We ran PBE0-D3(BJ)//ωB97X-D3(BJ) on the gas-phase dissociation SnCl4(OMe2) → SnCl4 + Me2O (remark: not checked against measurements) and found that its bond dissociation energy at 0 K is 0.34 eV.
When the gas-phase dissociation In(CH2Ph)Cl2 → In(CH2Ph)Cl + Cl is calculated with PBE0-D3(BJ)//ωB97X-D3(BJ) (remark: not checked against measurements), the bond dissociation energy at 0 K is 3.68 eV.
When the gas-phase dissociation Ru(allyl)2(cod) → Ru(allyl)2 + cod (cod: 1,5-cyclooctadiene) is calculated with B2GP-PLYP-D3(BJ)//ωB97X-D3(BJ) (remark: not checked against measurements; a ground state's spin is unsure), the bond dissociation energy at 0 K is 2.84 eV.
When the gas-phase dissociation SiMe2Br → SiMe2 + Br is calculated with B2GP-PLYP-D3(BJ)//ωB97X-D3(BJ) (remark: not checked against measurements), the bond dissociation energy at 0 K is 3.15 eV.
When the gas-phase dissociation nBuSH → CH3CH2CH2CH2S + H (parent molecule: 1-butanethiol) is calculated with CCSD(T)//ωB97X-D3(BJ) (remark: not checked against measurements), the bond dissociation energy at 0 K is 3.67 eV.
We ran PBE0-D3(BJ)//ωB97X-D3(BJ) on the unimolecular decomposition of SiFBr2I(g) to SiBr2I(g) and F(g) (remark: not checked against measurements) and found that its bond dissociation energy at 0 K is 6.03 eV.
When the gas-phase dissociation MoCl(NCMe) → Mo(NCMe) + Cl (NCMe: acetonitrile) is calculated with ωB97M-V//ωB97X-D3(BJ) (remark: not checked against measurements; a ground state's spin is unsure), the bond dissociation energy at 0 K is 4.59 eV.
We ran CCSD(T)//ωB97X-D3(BJ) on the unimolecular decomposition of CH3CF3(g) to CF3CH2(g) and H(g) (parent molecule: 1,1,1-trifluoroethane) (remark: not checked against measurements) and found that its bond dissociation energy at 0 K is 4.50 eV.
When the gas-phase dissociation HfCl3(OEt) → HfCl3 + OEt is calculated with PBE0-D3(BJ)//ωB97X-D3(BJ) (remark: not checked against measurements; a structure keeps a stray imaginary mode), the bond dissociation energy at 0 K is 5.18 eV.
When the unimolecular decomposition of BH(PH3)(g) to B(PH3)(g) and H(g) is calculated with B2GP-PLYP-D3(BJ)//ωB97X-D3(BJ) (remark: not checked against measurements; a ground state's spin is unsure), the bond dissociation energy at 0 K is 3.92 eV.
We ran PBE0-D3(BJ)//ωB97X-D3(BJ) on the fragmentation of WI into tungsten and iodine atoms in the vapor phase (remark: not checked against measurements; includes a large, rough spin-orbit shift; a ground state's spin is unsure) and found that its bond dissociation energy at 0 K is 2.90 eV.
When the gas-phase dissociation AlF3(SMe2) → AlF2(SMe2) + F is calculated with r2SCAN-D4//ωB97X-D3(BJ) (remark: not checked against measurements), the bond dissociation energy at 0 K is 6.88 eV.
We ran PBE0-D3(BJ)//ωB97X-D3(BJ) on the unimolecular decomposition of AlH(SiH3)(g) to Al(SiH3)(g) and H(g) (remark: not checked against measurements) and found that its bond dissociation energy at 0 K is 2.20 eV.
When the gas-phase dissociation GeH(vinyl) → Ge(vinyl) + H is calculated with PBE0-D3(BJ)//ωB97X-D3(BJ) (remark: not checked against measurements), the bond dissociation energy at 0 K is 2.83 eV.
When the gas-phase dissociation Al(acac)3 → Al(acac)2 + acac (acac: acetylacetonato) is calculated with r2SCAN-D4//ωB97X-D3(BJ) (remark: not checked against measurements), the bond dissociation energy at 0 K is 4.27 eV.
When the gas-phase dissociation GeCl2(OH2) → GeCl2 + H2O is calculated with CCSD(T)//ωB97X-D3(BJ) (remark: not checked against measurements), the bond dissociation energy at 0 K is 0.49 eV.